Simulation summary

blue gold (AuIn2), under biaxial strain of -1% in the (001) plane by PBEsol -> mean density of states in a window of roughly ±0.2 eV centred on EF 0.342 states/eV per atom, average Fermi velocity 11.45 10⁵ m/s, E(ε) − E(0) 1.871 meV/atom, ⟨σ∥⟩ (tension positive) -1.081 GPa